Simulation summary

With LDA+U, we obtain for Sr2ZrTiO6 [Amm2] (at 6 GPa) (remark: doubtful) a hole mass (harmonic mean over directions) of 1.302 m_e.